Calculations on N on Ge's site in zinc-blende GeSi (F-43m) (in the growth that favours it most, with chemical potentials relative to the elements of -2.23 eV for N and 0 eV for Ge) with r2SCAN with HSE06 band edges (remark: not converged with the cell's size; not checked against measurements) yield an E_form at the VBM (q = -2) of 5.95 eV.
Calculations on CH3CCHCCH2 adsorbed on the Ni/Si termination of NiSi(111) with r2SCAN+rVV10//rev-vdW-DF2 (remark: the same calculation in rev-vdW-DF2 missed its lab check) yield a formation energy (reference species: CH4(g), H2(g)) of 4.42 eV.
With B2GP-PLYP-D3(BJ)//ωB97X-D3(BJ), we obtain for the appearance of O⁺ from gaseous MoOI2 under electron impact (co-products: MoI2 + 2 e⁻) (remark: not checked against measurements) a thermochemical threshold at 0 K of 20.51 eV.
With PBEsol on r2SCAN+rVV10 geometries, we obtain for ferroelectric t-BaTiO3(001) (P4mm) between (001)-oriented platinum plates with no voltage across them (17 cation planes with TiO2 outermost, ε_biaxial = -1%, Pt in the fcc structure strained to the film's in-plane cell, sharp-interface monodomain model) (remark: the same calculation in HSE06 missed its lab check; sensitive to the k-mesh; carriers spilled into the film in r2SCAN+rVV10, so barriers and fields reflect a pinned band edge, not the interface) a conduction-band offset from the electrode Fermi level (P away from the interface) of 0.34 eV, a Schottky barrier for electrons Φ_Bn (P toward the contact) of -0.32 eV, a hole Schottky barrier height with polarization pointing away from the interface of 1.49 eV and a hole barrier height for polarization directed toward the interface of 2.15 eV.
Calculations on CHCHCHCHC adsorbed on Ru/Si-terminated CsCl-type RuSi(110) with optB88-vdW//rev-vdW-DF2 (remark: the same calculation in rev-vdW-DF2 missed its lab check; the surface itself rearranges) yield a formation energy (reference species: CH4(g), H2(g)) of 5.68 eV.
Calculations on polar o-ZrO2 with 6.25% of the cations replaced by Ga and 1.56% of the O sites left vacant as compensation (single-domain (001) epitaxial film at 0% in-plane biaxial strain, single Zr30Ga2O63 SQS, 1 ∥ long axis, 3 ∥ polarization defined relative to the fluorite phase) with r2SCAN (remark: not checked against measurements) yield an e33 piezoelectric coefficient of -1.11 C/m2, an e31 piezoelectric coefficient of -1.54 C/m2, an e32 piezoelectric coefficient of -1.93 C/m2, an e15 piezoelectric coefficient of -0.25 C/m2 and an e24 piezoelectric coefficient of 0.99 C/m2.
Calculations on interstitial F in monoclinic ZrO2 (P21/c) (net spin 1 μB at charge 0 and 0 μB at charge -1, in a metastable form at charge 0) with HSE06 yield a ΔQ (0/-1) of 2.79 amu^½ Å and a largest single-atom relaxation between charge states 0 and -1 of 0.26 angstrom.
With PBEsol + Landauer transport, we obtain for the Σ55 (9-52)[11-2] symmetric tilt grain boundary in bcc Nb (remark: the same calculation in r2SCAN missed its lab check) a Sharvin-corrected specific resistance of 0.629 fΩ m², a mean probability of electron backscattering at the interface of 54.5 % and an area-normalised Landauer conductance, G/A of 0.8675 ×10¹⁵ S/m².
Calculations on ring opening of adsorbed cyclo[CCCHCHCHCH] to CCHCHCHCHC* on Ir(111) with RPBE//rev-vdW-DF2 yield an E_a from the adsorbed reactant of 1.03 eV.
With RPBE on r2SCAN+rVV10 geometries, we obtain for single Fe adatom on free-standing pristine graphene (remark: the same calculation in r2SCAN+rVV10 missed its lab check) an E_ads at the most favorable site, referenced to the isolated atom, positive for binding of -0.02 eV and a transition-state energy for penetration relative to the free atom of 6.46 eV.
With r2SCAN, we obtain for an O atom (bonded to 1 In and 3 Zn; 2.76 Å from the defect) at an O vacancy (charge +2; the missing O was bonded to 4 Zn; nearest metals Zn at 2.0 Å, Zn at 2.4 Å, Zn at 2.4 Å, Zn at 2.5 Å and Zn at 3.2 Å) in amorphous In-Zn-O with In:Zn = 1:5 (remark: not checked against measurements; a learned potential made the glass; includes a lasting rearrangement of the glass; without the cell's charged background, about 0.2 eV higher per unit of positive charge; with the core hole its sign may differ) an initial-state contribution to the O 1s binding energy shift from the average over O atoms in the defect-free film of 0.20 eV and an O 1s binding energy shift without final-state effects, relative to the same atom in the absence of the defect of 0.55 eV.
With rev-vdW-DF2 with spin-orbit coupling, we obtain for an antiparallel bilayer of InSe in AbbA CbbC stacking (sites lettered from the bottom, anions in capitals) (remark: not checked against measurements) a VB maximum position w.r.t. the vacuum above the slab (at 0.19 of the Γ→K segment) of -5.790 eV, a layer-resolved VBM weight (layer 1, numbered bottom to top) of 50 %, a layer-resolved VBM weight (layer 2, numbered bottom to top) of 50 %, a vacuum-aligned CBM at the Gamma point (top-side vacuum reference) of -4.888 eV, a layer 1 character of the conduction-band minimum (bottom layer = 1) of 50 % and a layer 2 character of the conduction-band minimum (bottom layer = 1) of 50 %.
Calculations on a surface Hf atom (bonded to 6 O, and to Cl of the adsorbate; 1.4 Å below the adsorbate-free surface's top heavy atom) beside intact adsorbed SiMe3Cl on clean m-HfO2(-111) (adsorbed at an areal density of 0.76/nm²) with HSE06 ΔSCF on r2SCAN+rVV10 geometries (remark: its lab check passed, but had no case like this; at best metastable, as a reacted form is lower; less sure for a transition metal in a compound) yield a Hf 4f7/2 binding energy shift relative to the substrate peak of 0.20 eV.
Calculations on S substituting for W at the coincidence interface of tetragonal WSi2(110) with Si-terminated 3C-SiC(111) (solute occupying the most compressed W site, one per 0.71 nm², surface cells matched 4:9, rotated by 0.2°, SiC strained -1.7% and -2.5%) with r2SCAN (remark: not checked against measurements; an idealized interface, with no sites tried inside the SiC) yield an E_seg relative to a substitutional site in bulk WSi2 (negative if bound) of -2.71 eV.
With rev-vdW-DF2, we obtain for chain-C6 adsorbed on Al/Sc-terminated Al3Sc(111) (chain-C6: a chain of bare carbon atoms) a d(C_ads–Al_surf), shortest of 2.00 angstrom, a d(C_ads–Sc_surf), shortest of 2.21 angstrom and a longest C–C bond in the adsorbed species of 1.38 angstrom.
With r2SCAN-D4//ωB97X-D3(BJ), we obtain for gaseous MoH2CpI an E_T − E_S of 27.9 kJ mol⁻¹.
With r2SCAN, we obtain for hydrogen interstitial (H_i) in amorphous Ga-Zn oxide with Ga:Zn = 2:1 (charge +1, H bonded to an O whose neighbours are Ga at 1.89 Å, Zn at 2.15 Å, Zn at 2.15 Å, next O at 2.31 Å from the H) (remark: a learned potential made the glass; this method's wavenumbers just missed their lab check) a ν_O-H (harmonic) of 3548 cm^-1, a bond length d(O-H) of 0.977 angstrom and a net charge on H by Bader partitioning of 0.61 e.
Calculations on a Si atom (bonded to 3 O at 1.64 to 1.65 Å and 1 Si at 2.42 Å; 1.4 Å from the defect's centre; 5.1 Å into the amorphous SiO2 from the interface at the Ga face (0001) of GaN) at an O vacancy (charge 0; 4.4 Å into the amorphous SiO2 from the interface at the Ga face (0001) of GaN) in a stack of polar-oriented GaN with SiO2 overlayers with HSE06 ΔSCF (remark: atoms' shifts narrowly missed their lab check; one small model of the interface; the frozen core made Si's shifts 12% too large in test molecules) yield a Si 2p CLS vs. the same atom with the defect absent of -0.67 eV.
With LAK on r2SCAN geometries, we obtain for a Ga atom (bonded to 5 O; 2.92 Å from the defect) at interstitial H (charge -1; as a hydroxyl; nearest metals Ga at 2.4 Å, Zn at 2.7 Å, In at 2.7 Å, Ga at 2.9 Å and Ga at 3.0 Å) in amorphous InGaZnO4 (remark: such values missed their lab check; a learned potential made the glass; metals trap two of the electrons, and in HSE06 such forms are almost never as stable as charge +1; includes a lasting rearrangement of the glass) a ⁷¹Ga quadrupolar coupling constant C_Q of 14.3 MHz.
Calculations on the band of the Si-O stretch of OH bonded to Hf and Si (one mode per cell) at the reacting site before the step O-H* + O-HfCl3* → (O)2HfCl2* + HCl (earlier: HfCl4 binds at O-H and loses Cl as HCl) on amorphous SiO2 with 4.1 OH per nm² (1.5 nm² cell) with r2SCAN+rVV10 (remark: one small patch, and a learned potential made the glass) yield a mean length of the bonds involved in the stretch of 1.675 angstrom, a Cartesian IFC between the bonded atoms in the bond direction of 18.6 eV/Å² and a participation of the named motion in the band of 47 %.
With CCSD(T)//ωB97X-D3(BJ), we obtain for the gas-phase dissociative electron attachment e⁻ + CH2BrI → CHBrI⁻ + H (remark: not checked against measurements) a thermochemical threshold at 0 K of 2.26 eV.
With r2SCAN with a full core hole, we obtain for an O atom (neighbours Ga at 1.82 Å (which has 4 O), Ga at 1.86 Å (5 O), In at 2.25 Å (6 O)) in amorphous oxide with a metal composition of In:Ga:Zn = 1:3:2 (melt-quench model no. 1, without defects, 1 eV smearing, energy calibration from the experimental ZnO peak position) (remark: not checked against measurements; a learned potential made the glass) a peak absorption cross section at the oxygen K edge (1st peak out of 5) of 1.01 Mb, an oxygen K-edge photoabsorption cross section at peak 2 of 5 of 1.08 Mb, an O K-edge NEXAFS cross section at the 3rd of 5 maxima of 0.84 Mb, an O K-edge XAS intensity at the top of peak 4 of 5 (as a cross section) of 0.59 Mb and an O K-edge XAS intensity at the top of peak 5 of 5 (as a cross section) of 0.36 Mb.
With RPBE ΔSCF on r2SCAN+rVV10 geometries, we obtain for a Si atom (in H4NSi3; bonded to 2 H and N, and to Ru of the surface) of reacted trisilylamine (split into H4NSi3 (on O and Ru) and 5 × H (on Ru)) on Ru(0001), with a quarter layer of O in hcp hollows (2×2) (coverage 0.99 per nm²) (remark: its lab check passed, but had no case like this; other products may be lower) a BE(Si 2p3/2) relative to the Fermi edge with single-line experimental calibration of 99.68 eV.
With TASK, we obtain for an N dangling bond (backed by two Si) near the interface of Si3N4 on Si(001) (0.4 Å into the amorphous Si3N4 from interface 1) (remark: one site in one model; shallow levels aren't counted; the defect moves or rebonds away from this site) an equilibrium charge state at E_F = E_VBM of Si of 1 e and a stable charge state with the Fermi level at the conduction band minimum of Si of -1 e.
Calculations on the Se–Ag pair (neutral atoms, isolated) (lowest electronic state found, interaction energy divided by the bare nuclear Coulomb repulsion) with scalar-relativistic r2SCAN (remark: not checked against measurements) yield an interatomic screening function at 0.7 Å separation of 0.0232, an interatomic screening function at 0.8 Å separation of 0.0164, an interatomic screening function at 0.9 Å separation of 0.0114, an interatomic screening function at 1 Å separation of 0.00774, an interatomic screening function at 1.1 Å separation of 0.00525 and an interatomic screening function at 1.2 Å separation of 0.00356.
With r2SCAN+rVV10, we obtain for the reaction Al* + 3 F* + Ga(NMe2)3(g) → Al vacancy + AlF2(NMe2)(g) + GaF(NMe2)2(g) at a top Al atom (originally bonded to 4 F and 2 O) on amorphous AlOF (in a rebuilt form of the surface, 1.39 nm² cell) (remark: this method missed its lab check on which materials etch; one site of one small amorphous model) an energy change of the overall reaction per etched atom of 5.74 eV.
Calculations on the gas-phase dissociative ionization e⁻ + AlMe3(CO) → AlMe3⁺ + CO + 2 e⁻ with CCSD(T)//ωB97X-D3(BJ) (remark: not checked against measurements) yield a thermochemical threshold at 0 K of 9.26 eV.
With LAK on r2SCAN geometries, we obtain for an O atom (bonded to 1 Ga and 2 Zn; 3.15 Å from the defect) at interstitial H (charge -1; as a hydroxyl; nearest metals Ga at 2.3 Å, Ga at 2.5 Å, Ga at 2.6 Å, Zn at 3.1 Å and Zn at 3.1 Å) in amorphous Ga-Zn oxide (Ga:Zn = 1:2) (remark: such values missed their lab check; a learned potential made the glass; metals trap two of the electrons, and in HSE06 such forms are almost never as stable as charge +1) a NQCC C_Q for ¹⁷O of 4.31 MHz.
Calculations on the reaction HBr* → Br* + H* on Si-terminated ZrSi2(021) (axes c < a < b) with optB88-vdW//rev-vdW-DF2 (remark: not checked against measurements) yield an energy of reaction with all species adsorbed separately of -2.01 eV.
With PBEsol ΔSCF on r2SCAN+rVV10 geometries, we obtain for a Hf atom (in Cl3Hf; bonded to 3 Cl, and to 3 O of the surface) of the adsorbed product of the step O-H* + HfCl4 → O-HfCl3* + HCl on GaN(0001), with OH on three in four of the top Ga atoms and H2O on the rest (coverage 0.95 per nm²) (remark: its lab check passed, but had no case like this; the slab has an unscreened polarization field; the surface is metastable, as it has a lower form; the slab's own field lowers the top's lines by roughly 0.2 eV against the substrate's; its calibration, in a metal, may not carry over; the product may have lower forms; less sure for a transition metal in a compound) a Hf 4f7/2 binding energy (referenced to the vacuum level of the adsorbate-free surface, calibrated to one measured line) of 21.58 eV.
Calculations on the gas-phase reaction AlCl2(NH2) → AlCl2 + NH2 with ωB97M(2)//PBE0-D3(BJ) (remark: not checked against measurements) yield a bond-breaking enthalpy at 298 K of 450.9 kJ mol⁻¹.
Calculations on benzotriazole adsorbed on clean W(110) surface (simulation cell cross-section 1.13 nm²) with r2SCAN+rVV10 yield a ΔE_ads for the molecularly adsorbed state (negative = stable) of -4.29 eV.